Relaxed structures from a DFT study of the gas-phase oxidative addition Rh(Me-amd)(CO) + CH3CH2I → Rh(Me-amd)(C2H5)I(CO); Me-amd: N,N'-dimethylacetamidinate

They can include metastable forms and fragments. Learned potentials proposed many of the starting structures.

A free molecule (7 C, 14 H, 1 I, 2 N, 1 O and 1 Rh atoms, singlet), relaxed in ωB97X-D3(BJ):
26
pbc="F F F"
Rh 0.396 -0.52 -1.354
C 1.998 -1.034 -0.207
H 2.6 -1.738 -0.8
H 2.564 -0.106 -0.043
C 1.558 -1.664 1.099
H 1.029 -0.946 1.741
H 0.904 -2.531 0.926
H 2.452 -2.017 1.644
C 0.409 2.596 -0.517
H -0.179 2.968 -1.378
H 1.474 2.746 -0.748
H 0.168 3.228 0.355
N 0.173 1.2 -0.241
C -0.938 0.737 0.338
C -1.907 1.58 1.117
H -2.484 2.221 0.431
H -2.609 0.956 1.684
H -1.368 2.237 1.815
N -1.056 -0.554 0.095
C -2.091 -1.433 0.584
H -3.106 -1.054 0.374
H -1.998 -1.601 1.672
H -1.983 -2.403 0.08
C 1.63 -0.133 -2.707
O 2.381 0.109 -3.527
I -0.017 -2.845 -2.43

The reactants' complex (7 C, 14 H, 1 I, 2 N, 1 O and 1 Rh atoms, singlet), relaxed in ωB97X-D3(BJ):
26
pbc="F F F"
Rh -0.328 -0.91 -0.898
C -0.158 1.585 -2.894
H 0.291 0.968 -3.685
H -1.235 1.698 -3.125
H 0.311 2.583 -2.948
N 0.081 0.954 -1.616
C -0.309 1.503 -0.468
C -0.84 2.906 -0.35
H -0.292 3.586 -1.017
H -0.765 3.279 0.68
H -1.9 2.926 -0.648
N -0.235 0.628 0.53
C -0.846 0.888 1.814
H -0.37 1.738 2.334
H -0.718 0.003 2.454
H -1.932 1.091 1.749
C -0.309 -1.925 -2.424
O -0.295 -2.545 -3.393
C 1.618 -2.023 2.164
H 1.012 -1.811 3.058
H 1.602 -1.136 1.514
H 2.656 -2.204 2.489
C 1.101 -3.243 1.426
H 1.013 -4.132 2.065
H 1.705 -3.489 0.545
I -0.859 -2.917 0.645
